rev-vdW-DF2 gives CH3C(O)NC_ads on iridium (111) (remark: this method missed its lab check) a formation energy relative to CH4(g), NH3(g), H2O(g) and H2(g) of 3.33 eV.
optB88-vdW//r2SCAN+rVV10 gives the reaction [C2H3O2]* + Hf(OtBu)4 → OtBu* + [C2H3O2]Hf(OtBu)3* (Hf(OtBu)4 = tetrakis(tert-butoxo)hafnium) at a full inhibitor layer of acetic acid (bound by AcOH + OH* → C2H3O2* + H2O; 6.7 per nm²), less one molecule per cell, on amorphous HfO2 with 6.7 OH per nm² (1.19 nm² cell) (remark: not checked against measurements; crowded by its periodic images; from a constrained structure, not a true saddle; one patch of a glass that a learned potential made; other bonds change too) a reaction barrier from the adsorbed state of 1.80 eV.
HSE06 ΔSCF on r2SCAN geometries predicts that a metal with a share of the trapped electrons at an O vacancy (charge 0) in amorphous In-Ga-Zn oxide (In:Ga:Zn = 1:3:2) (remark: not checked against measurements; a learned potential made the glass) has a ΔEB(Ga 2p) relative to the Ga average in the defect-free film (mean of 23 sites where the atom is Ga) of -0.38 eV, a lower end of the range of Ga 2p binding-energy shifts ΔEb at 23 Ga sites (zero at the Ga mean of the film without defects) of -0.83 eV, a ΔBE(Ga 2p) relative to the Ga mean in the defect-free film (max of 23 Ga sites) of 0.28 eV, a dispersion (1 s.d.) of gallium 2p core-level shifts among the 23 such sites occupied by gallium of 0.24 eV, a ΔEB(In 3d) relative to the In average in the defect-free film (mean of 7 sites where the atom is In) of -0.32 eV and a lower end of the range of In 3d binding-energy shifts ΔEb at 7 In sites (zero at the In mean of the film without defects) of -0.69 eV.
HSE06-D3(BJ)//r2SCAN+rVV10 gives the reaction N-SiH2I* + N → N-SiHI* + NH (hydrogen abstraction by a radical; following N-H* + SiH2I2 → N-SiH2I* + HI; the grafted Si is bonded to one NH of the surface) on β-Si3N4(0001) surface with 6.0 NH2/nm² and 6.0 NH/nm² (in-plane supercell area of 1.50 nm²) a lowest unoccupied energy level of the product slab with respect to vacuum, without any gaseous by-product of -2.89 eV.
r2SCAN+rVV10 predicts that wurtzite GaN co-doped with Ca (4.17% of cation sites) and Zr (4.17% of cation sites) (unstressed, disorder represented by a single Ga44Ca2Zr2N48 quasirandom cell) has an average Born dynamical charge of N transverse to the c axis of -2.68 e and an average Born effective charge of N along the c axis of -2.83 e.
GGA-PBEsol gives Si-doped monoclinic ZrO2 (P21/c) with 12.5% of the cations substituted and the dopants clustered on neighboring sites (relaxed lattice, Zr28Si4O64 simulation cell) (remark: not checked against measurements; the monoclinic phase is strongly distorted) a shortest pseudocubic lattice parameter of 5.086 Å, an intermediate pseudo-cubic cell parameter of 5.106 Å and a longest pseudocubic axis of 5.357 Å.
HSE predicts that t-phase (P42/nmc) Hf0.5Zr0.5O2 with Mo dopants on 12.5% and compensating vacancies on 6.25% of the cation sublattice (unstressed, disorder represented by a single Zr14Hf12Mo4O64 quasirandom cell) (remark: not checked against measurements; the tetragonal cell is distorted, and is tetragonal only on average) has a mean high-frequency relative permittivity of 4.63.
ωB97M-V//ωB97X-D3(BJ) gives the gas-phase dissociation Al(tBu) → Al + tBu (remark: not checked against measurements) a 0 K bond dissociation energy of 2.51 eV.
RPBE at r2SCAN's lattice gives interstitial B in zinc-blende SiGe (F-43m) (an ordered alloy, charge -1, Cs symmetry, local vibrational mode: the highest of 5 found about its light atoms) (remark: the defect has a further local mode, which wasn't calculated; may depend on the cell's size and k-points) a harmonic frequency of 657 cm⁻¹.
r2SCAN+rVV10 predicts that Nd:ZrO2 in the antipolar Pbca phase, 6.25 cation% Nd, with compensating V_O on 1.56% of O sites (unstressed, disorder represented by a single Zr30Nd2O63 quasirandom cell) (remark: not checked against measurements) has an energy relative to the polar orthorhombic Pca2_1 phase of -7.3 meV per formula unit.
B2GP-PLYP-D3(BJ)//ωB97X-D3(BJ) gives the gas-phase ion-pair formation e⁻ + AlH(NEtMe2) → Al(NEtMe2)⁺ + H⁻ + e⁻ (remark: not checked against measurements) a thermochemical threshold Eth(0 K) of 7.01 eV.
PBEsol ΔSCF on r2SCAN+rVV10 geometries gives a surface Ru atom (bonded to 6 Al and 4 Ru, and to C and O of the adsorbate; 0.2 Å above the adsorbate-free surface's top heavy atom) beside intact adsorbed CO2 on bare RuAl(110) (coverage 1.00 per nm²) (remark: its lab check passed, but had no case like this; its calibration, in a metal, may not carry over) a Ru 3d5/2 binding energy (referenced to the Fermi level, calibrated to one measured line) of 279.10 eV.
r2SCAN on r2SCAN+rVV10 geometries predicts that a C atom (bonded to H, O and 2 C; one of 4 alike) of gaseous tetraisopropoxohafnium (Hf(OiPr)4) (isolated gas-phase molecule) has a ground-state Bader charge of C of 0.61 e and a Bader charge of C with the core hole (hole charge included) of -0.51 e.
HSE06 (relaxed in HSE06) gives an O vacancy holding two H in amorphous Ga-Zn oxide (Ga:Zn = 1:1) (remark: a learned potential made the glass; not checked against measurements; the RPA puts such levels lower in energy) a σ[ε(+2/0)], site-to-site of 0.28 eV and a std. dev. of ε(+2/0) across sites, each charge state taken after any hop to lower energy of 0.19 eV.
r2SCAN+rVV10 gives the reaction O-H* + AlMe3 → O-AlMe2* + CH4 (first ligand exchange) on α-cristobalite SiO2(101) with 4.9 Q3 silanols (single Si-OH) per nm² (A = 1.63 nm² per surface cell) (remark: not checked against measurements) a binding energy before reaction (negative if bound) of -1.11 eV, an overall reaction energy, from separated reactants to separated products of -2.47 eV, a reaction energy at the most stable site found, from separated reactants to separated products of -2.74 eV, an E_rxn with the gaseous product still adsorbed, relative to the separated reactants of -2.63 eV and a ΔE_des of the gaseous product of 0.16 eV.
ωB97M-V//ωB97X-D3(BJ) gives gaseous As(NMe2)2 (name: bis(dimethylamido)arsenic) (remark: not checked against measurements) a VIE of 6.44 eV, an adiabatic ionization energy (AIE) of 5.85 eV, a vertical electron affinity of 0.34 eV, an adiabatic electron affinity (EA_a) of 0.87 eV and a vertical detachment energy of the anion of 1.21 eV.
r2SCAN + spin-orbit coupling predicts that RbAu4In2 (I4/mcm) (at the r2SCAN equilibrium geometry) has a ρλ along the a axis at constant λ of 30.5 ×10⁻¹⁶ Ω m², a c-axis ρ₀λ figure of merit in the constant-mean-free-path approximation of 12.9 ×10⁻¹⁶ Ω m² and a resistivity × mean free path (constant MFP, based on direction-averaged conductivity) of 21.0 ×10⁻¹⁶ Ω m².
r²SCAN predicts that a Ga atom (bonded to 4 O at 1.83 to 1.93 Å) in InGaZnO4 (amorphous) (non-defective cell, melt-quench realization 7) (remark: such values missed their lab check; a learned potential made the glass; the sign means little, as η is near 1) has a ⁷¹Ga C_Q of 21.5 MHz and an asymmetry parameter η of the electric field gradient tensor of 0.94.
r2SCAN+rVV10 with HSE06 band edges predicts that Ga on B's site in h-BN (P63/mmc) (in the growth that favours it most, with chemical potentials relative to the elements of -0.39 eV for Ga and -1.77 eV for B) (remark: not converged with the cell's size; not checked against measurements) has a formation energy E_f of the defect with charge 0 for a Fermi level at the top of the valence band of 3.05 eV, a formation energy E_f of the defect with charge -1 for a Fermi level at the top of the valence band of 7.77 eV, a formation energy E_f of the defect with charge -2 for a Fermi level at the top of the valence band of 12.31 eV and a formation energy (EF = Eg/2) of 3.05 eV.
ωB97M-V/SMD//B3LYP-D4 with no outer waters predicts that the aqueous [AuCl(OH)]⁻ ion (linear structure, 2S + 1 = 1) has a HOMO level of -8.928 eV, an E(LUMO) (may correspond to a diffuse state) of 1.051 eV, a solvation free energy (continuum model) of -236.7 kJ mol⁻¹ and an electric dipole moment μ (centre-of-mass origin) of 1.91 D.
ωB97X-D3(BJ) predicts that gaseous Ni(O2CH)⁺ (triplet, cation of: (formato)nickel) has a vibrational zero-point energy of 0.653 eV, a harmonic frequency of the softest vibrational mode of 362 cm⁻¹ and a highest harmonic frequency of 3179 cm⁻¹.
r2SCAN+rVV10 gives the reaction O-H* + RuO4 → O-RuO3(OH)* on hydroxyl-covered wurtzite ZnO(0001) (bridging OH coverage 5.6 nm⁻²) (A = 1.08 nm² per cell) (remark: this method missed its lab check on barriers; a higher saddle may lie on the way; the path was followed in a higher electronic state; the polar slab has an unscreened field) a transition-state level, with the zero of energy at the separated reactants of -0.94 eV.
r2SCAN+rVV10 predicts that the reaction GeH4 → GeH3* + H* (dissociative adsorption) on bare Rh(111) facet (A = 0.99 nm² per surface cell) (remark: this method missed its lab check on barriers; no saddle was found; r2SCAN+rVV10's magnetism here may be an artefact) has an Ea from the start of the path of 0.00 eV.
transition-state theory on rev-vdW-DF2//r2SCAN+rVV10 gives the etch step (*Si)SiBr3 + HBr(g) → *SiH + SiBr4(g) (HBr breaking the last Si-Si back bond; once the site has reacted with 2 HBr) on Si(100)-(2×1), with one H on each dimer atom (1.18 nm² cell) (remark: r2SCAN+rVV10 missed its lab check on barriers; a lower path may exist) a decadic logarithm of the barrier-crossing frequency per vacant site in s⁻¹ from the gas at 1 Torr and 25 °C of -21.2, a decadic logarithm of the barrier-crossing frequency per vacant site in s⁻¹ from the gas at 1 Torr and 250 °C of -10.9, a decadic logarithm of the barrier-crossing frequency per vacant site in s⁻¹ from the gas at 1 Torr and 600 °C of -5.3, a log₁₀[k(25 °C)/s⁻¹] for reaction from the adsorbed complex of -15.3 and a log₁₀[k(250 °C)/s⁻¹] for reaction from the adsorbed complex of -3.7.